{"compound": "bare amorphous InGaZnO4", "system": "O atom (bonded to H and C; donating an H bond to O) of intact adsorbed acetic acid, coverage 0.86 per nm²", "method": "r²SCAN ΔSCF on r²SCAN+rVV10 geometries", "remark": "not checked against measurements; one small patch, and a learned potential made the glass; at best metastable, as a reacted form is lower", "XPS chemical shift of O 1s vs. O bonded to H and C in the free AcOH molecule [eV]": -1.50, "initial-state part of the O 1s shift (relative to O bonded to H and C in gaseous AcOH) [eV]": 0.30, "final-state (screening) part of the O 1s shift (relative to O bonded to H and C in gaseous AcOH) [eV]": -1.80}
{"compound": "dried amorphous SiO2, with strained, exposed Si and 1.4 free OH per nm²", "system": "O atom (in C2F3O2; bonded to C) of reacted CF3COOH (split into C2F3O2 (on Si) and H (on O)), coverage 0.69 per nm²", "method": "r²SCAN ΔSCF on r²SCAN+rVV10 geometries", "remark": "not checked against measurements; one small patch, and a learned potential made the glass; the surface is metastable, as it has a lower form; other products may be lower", "O 1s binding energy shift relative to O bonded to C in gas-phase CF3COOH [eV]": -0.61, "initial-state term of ΔEB(O 1s) relative to O attached to C in CF3COOH gas [eV]": 0.37, "final-state effect on the O 1s core-electron binding energy shift from O bonded to C in gaseous CF3COOH [eV]": -0.98}
{"compound": "bare Si(100), with buckled dimers (p(2×2))", "system": "O atom (bonded to C, and to Si of the surface) of intact adsorbed CF3COOH, coverage 0.85 per nm²", "method": "HSE06 ΔSCF on r²SCAN+rVV10 geometries", "remark": "not checked against measurements; at best metastable, as a reacted form is lower", "O 1s binding energy shift relative to O bonded to C in gas-phase CF3COOH [eV]": -2.98}
{"compound": "bilayer of a-Al2O3 on top of a-In3GaZn2O8", "system": "O atom (bonded to 3 Al at 1.74 to 2.02 Å; 4.8 Å from the defect's centre; 0.2 Å into the amorphous Al2O3 from the interface) at an O vacancy with added NH (charge 0; 1.1 Å into the amorphous In3GaZn2O8 from the interface) in a stack", "method": "PBEsol ΔSCF on HSE06 geometries", "remark": "atoms' shifts narrowly missed their lab check; one small model of the interface", "O 1s binding energy shift with respect to the same atom without the defect [eV]": 0.39, "initial-state contribution to the O 1s core-level shift relative to the same atom without the defect [eV]": 0.20, "final-state component of the O 1s CLS vs. the same atom in the defect-free cell [eV]": 0.19}